1. monoclinic HfO2 (P21/c), N on O's site next to Sn on Hf's site, in its lowest form at each charge: HSE06 (remark: the supercell may bias an open shell's anisotropy; its two charges lie on unlike sites or axes; a charge isn't stable at this strain; not checked against measurements) ε(+2/+1) − E_VBM at +2% biaxial (001) strain 1.744 eV
2. CH3CH(CH3)OH* dissociation to CH3CH(CH2)OH* + H* on Cl/Ru(0001) with 5.9 Cl atoms/nm², surface cell area 1.02 nm²: r2SCAN+rVV10//rev-vdW-DF2 (remark: the same calculation in rev-vdW-DF2 missed its lab check on clean surfaces' barriers) reaction barrier measured from the adsorbed reactant 0.75 eV, ΔΔE_TS (covered − clean, each vs. gas phase) 0.10 eV
3. the reaction cyclo[C(CH2CH3)(SiCl)CHCHCHCH]* → (EtCp)* + SiCl* on Co/Si-terminated CoSi2(110): harmonic transition-state theory on RPBE//rev-vdW-DF2 log10(k_f/s⁻¹) at 200 °C 5.6, log10(k_f/s⁻¹) at 300 °C 7.0, log10(k_f/s⁻¹) at 400 °C 8.0, log10 of the reverse reaction rate per site in s⁻¹ at unit coverages and 300 °C 0.8
4. alpha-cristobalite SiO2 (101) surface, single silanol coverage 4.9 /nm², reaction O-V(NEtMe)3* → O-V(NEtMe)(NMeCHMe)* + HNEtMe (hydrogen transfer between ligands; following O-H* + V(NEtMe)4 → O-V(NEtMe)3* + HNEtMe; the grafted V is bonded to one O of the surface), 1.63 nm² surface cell: ωB97M-V//r2SCAN+rVV10 with a CCSD(T) cluster correction (remark: not checked against measurements) reaction energy to the separated products 1.69 eV, reaction energy with products still adsorbed 0.68 eV, ΔE_des of the gaseous product 1.01 eV
5. clean β-Si3N4(0001) slab, surface Si atom (bonded to 3 N and H; 0.3 Å below the adsorbate-free surface's top heavy atom) beside intact adsorbed Si2H6, adsorption density 0.67 nm⁻²: PBEsol ΔSCF on r2SCAN+rVV10 geometries (remark: its lab check passed, but had no case like this; the surface is metastable, as it has a lower form; at best metastable, as a reacted form is lower) Si 2p3/2 BE (vs. E_vac of the adsorbate-free surface, one-point calibration to experiment) 106.86 eV, E_B(Si 2p3/2) − E_B(substrate Si 2p3/2) 0.13 eV
6. hydroxylated ZrO2(-111) of the monoclinic phase, with 4.5 bridging OH groups per nm², reaction O-H* + Ta(NMe2)5 → O-Ta(NMe2)4* + HNMe2 (first ligand exchange), 1.33 nm² supercell: transition-state theory on rev-vdW-DF2//r2SCAN+rVV10 (remark: r2SCAN+rVV10 missed its lab check on barriers) lg(k/s⁻¹) for passage over the barrier from the adsorbed state at 100 °C 10.0, lg(k/s⁻¹) for passage over the barrier from the adsorbed state at 200 °C 10.5, lg(k/s⁻¹) for passage over the barrier from the adsorbed state at 300 °C 10.9, lg(k/s⁻¹) for passage over the barrier from the adsorbed state at 400 °C 11.1
7. an extra Cs atom in amorphous La2O3, charge +1, mean over cells' lowest sites: r2SCAN (remark: a learned potential made the glass) Cs Bader charge 0.77 e, net spin magnetization 0.0 μ_B
8. the reaction N2H4* → NH2NH* + H* on Rh(211) precovered with 2.8 CH2CHCH2 per nm², 1.07 nm² cell: harmonic transition-state theory on r2SCAN+rVV10//rev-vdW-DF2 (remark: the same calculation in rev-vdW-DF2 missed its lab check on clean surfaces' barriers; the layer rearranges into a higher form than its reference, and a lower one may exist; the slab's lower magnetic state isn't used) log10 of the reverse reaction rate per site in s⁻¹ at unit coverages and 300 °C 4.3
9. single Pt adatom on a freestanding 1T-HfSe2 monolayer: r2SCAN+rVV10 + SOC (remark: depends on the cell's size; such values missed their lab check) ε(−1/−2) − E_v 1.17 eV, E_c − ε(−1/−2) -0.39 eV, defect level ε(-1/-2) with respect to the vacuum level -4.54 eV
10. MFM capacitor at V = 0 (film: Pca21 Hf0.5Zr0.5O2 (001), both electrodes: W (110)), 8 cation planes thick, ordered alloy, bcc W strained to fit the film, abrupt single-domain model, polarization counted from cubic fluorite, with V in place of all the outermost cations and 1/2 O added for each outermost cation at its top interface, polarized toward the top interface, at the interface that the polarization points away from: r2SCAN+rVV10 (remark: not checked against measurements) interfacial Zr–W contact density (Zr in the film, W in the electrode) 13.9 per nm², shortest distance from a film zirconium atom to an electrode tungsten atom 2.96 Å, average length of interfacial contacts between Zr atoms of the film and W atoms of the electrode 3.43 Å
11. O vacancy near the interface of nitrided SiO2 on 4H-SiC(11-20), distance to interface 1 = 5.3 Å, in a-SiO2, Si coordination number 2: HSE06 (remark: one site in one model; one charge is only metastable; this method missed its lab check) position of the +2/0 charge transition level relative to the valence-band maximum of 4H-SiC -0.38 eV, E_CBM − ε(+2/0) in 4H-SiC 3.51 eV, E_t − E_v (+2/0), a-SiO2 2.18 eV, E_CBM(a-SiO2) − ε(+2/0) 5.29 eV, position of the +1/0 charge transition level relative to the valence-band maximum of 4H-SiC -0.88 eV, E_CBM − ε(+1/0) in 4H-SiC 4.02 eV
12. La2Hf2O7 in non-crystalline form, reaction Hf-O + NH3 → Hf-NH2 + H-O of one molecule with one Hf-O bond, for one 2.03 Å Hf–O bond chosen for a low-energy transition state, attacked Hf bonded to 6 O, leaving O bonded to 1 Hf and 3 La at 87°, 95° and 96° to that bond: r2SCAN+rVV10 (remark: this method missed its lab check on reaction energies; a learned potential made the glass; other bonds change too; the search is unsure in glasses with a metal; the attacked bond doesn't fully break) reaction energy ΔE referenced to the isolated molecule and the bare glass, negative if favorable 0.31 eV
13. Ge on Si's site near the interface of SiO2 on Si0.5Ge0.5(001) strained to Si, distance to interface 1 = 2.2 Å, in a-SiO2, O coordination number 4: TASK (remark: one site in one model; shallow levels aren't counted) equilibrium defect charge state across the full band gap of Si0.5Ge0.5 0.00 e
14. Al-terminated D023-ZrAl3(110) covered by a CH adlayer, surface cell area 1.47 nm²: optB88-vdW//rev-vdW-DF2 (remark: not checked against measurements; the surface itself rearranges) ΔE_f per adsorbate at 10.2 nm^-2 vs. CH4(g) and H2(g), mean 1.46 eV
15. 4H-SiC, phosphorus–carbon complex (P_Si–C_Si), 4H polytype, charge 0, spin 1/2, on the quasi-cubic site of Si and the quasi-cubic site of Si, about C1 symmetry, nucleus: Si with 4 C at 1.88 to 1.89 Å, 2.67 Å from the atom with the most spin: HSE06 (remark: this charge is never the stable one; the isotropic part lacks core polarization) ²⁹Si a_iso -65.6 MHz, ²⁹Si anisotropic hyperfine parameter b (with A∥ = a + 2b) -3.28 MHz
16. non-crystalline In–Ga–Zn oxide with [In]:[Ga]:[Zn] = 1:4:1, O atom (bonded to 1 In and 2 Ga; 3.72 Å from the defect) at an O vacancy (charge 0; the missing O was bonded to 1 In and 3 Ga; nearest metals Ga at 1.5 Å, Ga at 2.0 Å, Ga at 2.4 Å, In at 2.5 Å and Ga at 3.2 Å): r2SCAN (remark: not checked against measurements; a learned potential made the glass; with the core hole its sign may differ) O 1s binding energy shift in the initial-state approximation, relative to the O mean in the pristine film -0.41 eV, initial-state chemical shift of the O 1s XPS binding energy from the same atom's defect-free value 0.14 eV
17. Hf(NH)F* → HfF* + NH* on Hf/N-terminated HfN(100): rev-vdW-DF2 (remark: this method puts whole depositions too far uphill) reaction energy with each species adsorbed separately 2.40 eV
18. C (Fd-3m), interstitial B, net spin 1 μB at charge 0 and 0 μB at charge -1: DD-r2SCAN (remark: the same atoms are lower as another defect; may be a broken-symmetry spin state; it has rearranged away from the named sites; such values missed their lab check) vertical transition energy for radiative electron capture, initial charge state 0 2.05 eV, vertical optical ionization energy, electron to the conduction band, initial charge state -1 2.90 eV, vertical luminescence energy for valence-band hole capture, initial defect charge -1 2.69 eV, Franck-Condon photoionization energy for hole release from charge 0 3.53 eV
19. the gas-phase reaction NiCl2(cod) → NiCl2 + cod, cod: 1,5-cyclooctadiene: CCSD(T)//PBE0-D3(BJ) (remark: not checked against measurements; a ground state's spin is unsure; the program warned about an electronic state) bond dissociation enthalpy (BDE) at 298 K 134.1 kJ/mol
20. non-crystalline In–Ga–Zn oxide with [In]:[Ga]:[Zn] = 1:2:1, In atom (bonded to 5 O at 2.02 to 2.25 Å), undefected host, quenched structure no. 6: r2SCAN with semicore states (remark: such values missed their lab check, which had only other elements; a learned potential made the glass) ¹¹⁵In NMR quadrupolar coupling parameter C_Q -248 MHz
21. wurtzite GaN (P63mc), Fe on Ga's site next to Sc on Ga's site, charge 0, spin 5/2, about C1 symmetry, nucleus: Sc with 4 N at 2.05 to 2.07 Å, part of the defect, 3.21 Å from the atom with the most spin: DD-PBE0 on HSE06 geometries atomic spin population (Voronoi partitioning) 0.025 electrons
22. non-crystalline In-Ga oxide of metal composition In:Ga = 1:2, H atom (neighbours Ga at 1.70 Å (which has 5 O), Ga at 1.76 Å (4 O); nearest O at 2.37 and 2.40 Å) at an O vacancy holding one H (charge 0; as H on metal; the missing O was bonded to 4 Ga; nearest metals Ga at 1.7 Å, Ga at 2.0 Å, Ga at 2.1 Å, Ga at 2.1 Å and Ga at 3.3 Å): r2SCAN (remark: not checked against measurements; a learned potential made the glass; this form is never the stable one in HSE06) A_iso(¹H) 11.8 MHz, ¹H A-tensor principal value (smallest by absolute value) 10.4 MHz, intermediate-magnitude principal value of the ¹H hyperfine tensor 11.0 MHz, principal ¹H hyperfine coupling constant of greatest magnitude 14.0 MHz
23. gas-phase ion-pair formation e⁻ + AsH(NMe2) → AsH⁻ + NMe2⁺ (rearranged) + e⁻: PBE0-D3(BJ)//ωB97X-D3(BJ) (remark: not checked against measurements) thermodynamic threshold energy at 0 K 7.18 eV
24. fifth intermediate in the aqueous cleavage of the Si-N bond of Si(NH2)2(OH)-N(SiH3)2 (a cluster model of silicon nitride) by two HF, 3 further explicit waters, etchant at 1 mol/L, its parts already together, associative path; at this point: adduct: B3LYP-D4/C-PCM Si–N distance to the leaving group 2.071 Å
25. hexagonal Co(20-21) slab (No. 194), unreconstructed stepped surface, (10-10) terraces with closely spaced top two planes, PBEsol minimum-energy edge termination with 8-fold coordinated Co as its least coordinated atom: LDA on rescaled PBEsol geometries (remark: not checked against measurements) work function φ 5.2 eV [experiment: Co (phase not stated): work function = 5 eV (typical literature value)]
26. 4H-SiC (P63mc) with Tl on 1.56% of the C sites (7.6×10²⁰ cm⁻³), periodic array of neutral dopants, site beside 4 Si (hexagonal), at the undoped r2SCAN lattice, site symmetry 3m, no spin-orbit coupling: LAK on r2SCAN geometries (remark: not checked against measurements; another form is close in energy, and other methods may prefer it) calculated ΔE_g on doping (host-like band edges) 0.107 eV
27. hexagonal Ta5N6 (No. 193), antimony substituting for tantalum (Sb_Ta), most stable of the symmetry-inequivalent sites: PBEsol on r2SCAN geometries (remark: not checked against measurements) heat of solution of antimony (references: bulk Sb and bulk Ta) 5.73 eV
28. gaseous GeHEt2, name: diethylhydridogermanium: binary-encounter-Bethe (BEB) theory on G0W0 levels//ωB97X-D3(BJ) (remark: not checked against measurements) total electron ionization cross section at 8 eV 0.0553 Å², total electron ionization cross section at 10 eV 0.415 Å², total electron ionization cross section at 12 eV 1.14 Å², total electron ionization cross section at 15 eV 2.98 Å², total electron ionization cross section at 20 eV 6.92 Å², total electron ionization cross section at 30 eV 12.4 Å²
29. Nb_4/Si(100)-p(2×2), clean, asymmetric dimers, most stable 3D or vertical isomer: r2SCAN+rVV10 (remark: may include a change of the surface itself; an atom lies within the surface) r_min(Nb-Nb) within the cluster 2.45 Å, shortest bond length to surface Si 2.52 Å, overall charge state of the cluster from Bader charge analysis 2.70 e, Hirshfeld net spin population N↑ − N↓ of the cluster 0.3 μ_B, binding energy of the cluster to the surface, relative to the free cluster in the same frozen geometry (positive if bound) 15.21 eV
30. amorphous In-Ga-Zn oxide (In:Ga:Zn = 1:3:2), O atom (bonded to 1 In, 1 Ga and 1 Zn; 2.47 Å from the defect) at interstitial H (charge -1; as H on metal; nearest metals In at 1.8 Å, In at 2.3 Å, Ga at 2.4 Å, Ga at 2.7 Å and Ga at 3.1 Å): r2SCAN (remark: not checked against measurements; a learned potential made the glass; usually not the lowest form at this charge; includes a lasting rearrangement of the glass; without the cell's charged background, about 0.2 eV higher per unit of positive charge; with the core hole its sign may differ) O 1s binding energy shift in the initial-state approximation, relative to the O mean in the pristine film -0.33 eV, initial-state chemical shift of the O 1s XPS binding energy from the same atom's defect-free value -0.35 eV
31. wurtzite AlN (P63mc), Sc on Al's site next to interstitial H, charge +1, atom: Sc with 4 N at 2.03 to 2.13 Å, part of the defect: r2SCAN ground-state q_Bader(Sc) 1.87 e
32. gas-phase dissociative electron attachment e⁻ + IrCp(CO)(thf) → Ir(CO)(thf)⁻ + Cp, thf: tetrahydrofuran: r2SCAN-D4//ωB97X-D3(BJ) (remark: not checked against measurements) thermodynamic threshold energy at 0 K 2.07 eV